Calculated properties

We ran DFT (r2SCAN) on (N2)_i in amorphous In–Ga–Zn–O (In:Ga:Zn = 3:1:1) (EF at the conduction band minimum, N2 gas reservoir, average for sites adjoining voids) (remark: a learned potential made the glass; not checked against measurements; without dispersion) and found that its formation energy of the defect in the 0 charge state is 0.85 eV.
We ran rev-vdW-DF2 on the step in which adsorbed CH3C(O)CC(CH)O and adsorbed O react to give adsorbed CH2C(O)CC(CH)O and adsorbed OH on Mo(110) (remark: this method missed its lab check) and found that its activation barrier with respect to the separately adsorbed reactants is 1.58 eV.
We ran scalar-relativistic r2SCAN on an isolated pair of neutral As and Tl atoms (lowest electronic state found, spin-unrestricted) and found that its ⟨S²⟩ at 1.4 Å is 0.00, its ⟨S²⟩ at 1.5 Å is 0.00, its ⟨S²⟩ at 1.6 Å is 0.00, its ⟨S²⟩ at 1.8 Å is 0.00, its ⟨S²⟩ at 2 Å is 0.00 and its ⟨S²⟩ at 2.2 Å is 2.01.
We ran r2SCAN+rVV10//rev-vdW-DF2 on C2 adsorbed on Ni-terminated δ-Ni2Si(100) (axes b < a < c) (remark: the same calculation in rev-vdW-DF2 missed its lab check) and found that its energy of formation from CH4(g) and H2(g) is 4.12 eV.
We ran hybrid DFT (HSE06) on a substitutional Sn impurity at the As site in aluminum arsenide and found that its nearest-neighbour Sn–Al distance, charge state +1 is 2.58 Å, its Sn off-site displacement, q = +1 is 0.18 Å, its nearest-neighbour Sn–Al distance, charge state 0 is 2.56 Å and its Sn off-site displacement, q = 0 is 0.08 Å.
When monoclinic P21/c Hf0.5Zr0.5O2 co-doped with Sc (3.12%) and P (3.12%) on the cation sublattice (zero pressure, one Hf15Zr15ScPO64 SQS) is calculated with DFT (PBEsol) (remark: not checked against measurements), the mean electronic dielectric constant is 5.05.
When an O dangling bond (backed by three Hf) near the interface of amorphous HfO2 on monolayer MoS2 (1.5 Å into the amorphous HfO2 from interface 2) is calculated with r2SCAN+rVV10 (remark: one site in one model; shallow levels aren't counted; the defect moves or rebonds away from this site), the lowest-energy charge state when the Fermi level lies at the monolayer MoS2 valence-band edge is 1 e and the lowest-energy charge state when the Fermi level is at the conduction band edge of the MoS2 monolayer is -1 e.
We ran r2SCAN on r2SCAN+rVV10 geometries on a Ti atom (in C6H18N3Ti; bonded to 3 N, and to 3 Ru of the surface) of the adsorbed product of the step Ti(NMe2)4 → Ti(NMe2)3* + NMe2* on pristine ruthenium (0001) substrate (adsorption density 0.99 nm⁻²) (remark: the product may have lower forms) and found that its Ti Bader charge (ground state) is 1.75 e, its Bader charge of Ti with the core hole (hole charge included) is 1.38 e and its gain in QTAIM electron population of the adsorbate due to the core hole (exaggerates the charge transfer) is 1.16.